DFT results

At the r²SCAN+rVV10 level, C10H11ClN2O2S (P-1, triclinic) shows a K/μ of 2.16, a P-wave velocity V_P of 3.56 km/s, a transverse elastic wave velocity v_t of 1.90 km/s, a mean sound speed of 2.13 km/s, a characteristic Debye temperature Θ of 291 K and an amorphous limit of the lattice thermal conductivity of 0.87 W/m·K.
At the r²SCAN level, CsPu(AsO4)2 (P-3, trigonal) shows a cell volume per atom of 19 Å³/atom.
According to r²SCAN+U, Mg14MnCrO16 (Pmmm, orthorhombic) has a manganese 3d occupation number per atom of 5.2, a centre of gravity of the occupied Mn 3d states with respect to the top of the valence band of -4.58 eV, a chromium 3d occupation number per atom of 4.5, a centre of gravity of the occupied Cr 3d states with respect to the top of the valence band of -2.64 eV, an oxygen 2p occupation number per atom of 5.5 and a centre of gravity of the occupied O 2p states with respect to the top of the valence band of -5.78 eV.
At the r²SCAN+rVV10 level, Y6RuTe2 (P-62m, hexagonal) shows a plasma frequency of 1.69 eV, a r.m.s. Fermi speed of 2.02 ×10⁵ m/s, a ρ_0 × λ of 37.8 ×10⁻¹⁶ Ω m², a smallest intraband plasma frequency of 1.65 eV, a maximum plasma energy ħω_p of 1.77 eV and a ρλ product along the best axis of 33.2 ×10⁻¹⁶ Ω m².
At the r²SCAN+rVV10 level, Cs3Pb2US6 (C2/m, monoclinic) shows a cell volume per atom of 31 Å³/atom.
At the r²SCAN+U level, Y2NiCoO6 (R-3, rhombohedral) shows a density of states effective mass for electrons of 3.2 m₀, an effective density of states in the conduction band at room temperature of 1.4e+20 cm^-3, an energy distance to the next-lowest conduction band with the same spin orientation of 0.67 eV, an energy of the opposite-spin conduction band minimum above the CBM of 0.48 eV, a hole eff. mass of 0.77 m₀ and a hole DOS mass m_dh of 1.6 m₀.
According to r²SCAN+U+rVV10, C10H16CoO10 (P-1, triclinic) has a calculated E_g of 3.2 eV.
According to r²SCAN+rVV10, CsAmSe2 (R-3m, rhombohedral) has an orbital-resolved DOS at E_F for Am 6d (eV⁻¹ per Am atom) of 0.062, an orbital-resolved DOS at E_F for Am 5f (eV⁻¹ per Am atom) of 1.87 and an orbital-resolved DOS at E_F for Se 4p (eV⁻¹ per Se atom) of 0.31.
At the r²SCAN+rVV10 level, KGd2CuSe4 (Cmcm, orthorhombic) shows a calculated minimum direct energy gap of 1.19 eV.
At the r²SCAN level, LaIrB (Cmce, orthorhombic) shows a dip position in the reflection spectrum of 570 nm and a reflectivity at the dip of 41 %.
According to r²SCAN, MgNi4Al8 (I4/mmm, tetragonal) has an elastic tensor component C11 of 267 GPa, an elastic tensor component C12 of 75.8 GPa, an elastic tensor component C13 of 60.8 GPa, an elastic tensor component C33 of 251 GPa, an elastic tensor component C44 of 62.0 GPa and an elastic tensor component C66 of 71.4 GPa.
According to r²SCAN, Au2Sn (I4/mmm, tetragonal) has an elastic tensor component C11 of 100 GPa, an elastic tensor component C12 of 77.2 GPa, an elastic tensor component C13 of 88.7 GPa, an elastic tensor component C33 of 217 GPa, an elastic tensor component C44 of 20.1 GPa and an elastic tensor component C66 of 17.7 GPa.
At the HSE06 level, RaYCuSe3 (Cmcm, orthorhombic) shows a calculated minimum direct energy gap of 2.14 eV, a calculated band-gap energy (incl. SOC) of 1.74 eV and a calculated direct band gap with SOC of 2.06 eV.
At the r²SCAN level, BaScCo4P4 (P4/mmm, tetragonal) shows a formation energy per atom of -0.9 eV/atom.
At the HSE06 level, Cu2BeGeSe4 (I-42m) shows a calculated E_g of 0.7 eV.
According to r²SCAN, potassium dibromotetranitroplatinate(IV) (P21/c, monoclinic) has a cell volume per atom of 17 Å³/atom.
At the r²SCAN level, PdSiSb (P21/c, monoclinic) shows a shear modulus of 56.0 GPa, an elastic modulus (E) of 144 GPa, a Poisson coefficient of 0.28, a mass density of 7.24 g/cm³, a bulk modulus of elasticity of 107 GPa and a universal anisotropy index A^U of 1.5.
At the r²SCAN+rVV10 level, Tl2ScInBr6 (R-3, rhombohedral) shows a cell volume per atom of 34 Å³/atom.
At the r²SCAN+rVV10 level, La2Y4Sb3N2 (I4/mmm) shows a plasma frequency of 2.51 eV, a r.m.s. Fermi speed of 3.35 ×10⁵ m/s, a ρ_0 × λ of 31.2 ×10⁻¹⁶ Ω m², a smallest intraband plasma frequency of 0.65 eV, a maximum plasma energy ħω_p of 3.05 eV and a ρλ product along the best axis of 21.6 ×10⁻¹⁶ Ω m².
According to r²SCAN, BaNiCuAs2 (I-4m2, tetragonal) has a dip position in the reflection spectrum of 520 nm and a reflectivity at the dip of 25 %.
According to r²SCAN+rVV10, TbAg3(CN)6·3H2O (P63/mcm, hexagonal) has a ΔE(VB1–VB2) of 0.00 eV.
According to r²SCAN, Ni3Bi2S2 (R-3m, rhombohedral) has an ε′(633 nm) of -0.83 and an absorptive part ε_2 of the complex permittivity for 633 nm light of 22.
According to r²SCAN+rVV10, K4ZrS4 (P-1, triclinic) has an effective mass of holes in a direction inclined at 27° to [10−1] of 5.4 m₀, an effective mass of holes in a direction inclined at 11° to [111] of 9.3 m₀ and an effective mass of holes in a direction inclined at 25° to [1−11] of 23 m₀.
According to r²SCAN+rVV10, BaMgSe2 (Cmcm) has an average net Bader charge per Ba atom of 1.47 e, an average net Bader charge per Mg atom of 1.65 e and an average net Bader charge per Se atom of -1.56 e.
At the r²SCAN level, K2CuH2F8 (P21/c, monoclinic) shows a net spin moment of 0.1 μB per atom.
At the r²SCAN+rVV10 level, LaZrSb (I4/mmm, tetragonal) shows an orbital-resolved DOS at E_F for La 5d (eV⁻¹ per La atom) of 0.77, an orbital-resolved DOS at E_F for La 4f (eV⁻¹ per La atom) of 0.063, an orbital-resolved DOS at E_F for Zr 4d (eV⁻¹ per Zr atom) of 1.06, an orbital-resolved DOS at E_F for Sb 5s (eV⁻¹ per Sb atom) of 0.007 and an orbital-resolved DOS at E_F for Sb 5p (eV⁻¹ per Sb atom) of 0.067.
At the r²SCAN level, MoPt6Al (P4/mmm, tetragonal) shows a mean Mo spin magnetic moment including the spin polarization it induces of 1.21 μB.
According to r²SCAN+rVV10, C20H14I2N4O2 (P-1, triclinic) has a carbon 2p occupation number per atom of 2.7, a centre of gravity of the occupied C 2p states with respect to the top of the valence band of -4.98 eV, a hydrogen 1s occupation number per atom of 0.7, a centre of gravity of the occupied H 1s states with respect to the top of the valence band of -6.27 eV, an oxygen 2p occupation number per atom of 4.7 and a centre of gravity of the occupied O 2p states with respect to the top of the valence band of -3.33 eV.
According to r²SCAN, Er3Si3O10F (P21/c) (remark: 4f levels left out) has a distance to the convex hull of 0.0 meV/atom and a mass density of 6.20 g/cm³.
According to r²SCAN, Mo2Ru3Ga (P4/mmm) (remark: metallic, and in good metals electrons carry most of the heat) has a K/μ of 2.54, a P-wave velocity V_P of 6.15 km/s, a transverse elastic wave velocity v_t of 3.12 km/s, a mean sound speed of 3.50 km/s, a characteristic Debye temperature Θ of 430 K and an amorphous limit of the lattice thermal conductivity of 1.2 W/m·K.
According to r²SCAN, MgIn2Ga6 (P6/mmm, hexagonal) has an average net Bader charge per Mg atom of 1.44 e, an average net Bader charge per In atom of 0.31 e and an average net Bader charge per Ga atom of -0.34 e.
According to r²SCAN+rVV10, C6H15F4NS (P-1) has a ΔE(VB1–VB2) of 0.00 eV.